Task: estimate the PBEsol ΔSCF on HSE06 geometries result for a Si atom (bonded to 4 Si at 2.35 to 2.48 Å; 2.2 Å from the defect's centre; 7.6 Å into the Si from the interface) at a Si vacancy (charge -1; spin moment 1 μB; 8.8 Å into the Si from the interface) in a stack of SiO2 on (001) silicon (model 3) (remark: atoms' shifts narrowly missed their lab check; one small model of the interface; the mean of any spin-split line; atoms move off their sites; the frozen core made Si's shifts 12% too large in test molecules).
Answer: Si 2p core-level shift relative to the same atom in the defect-free structure -0.40 eV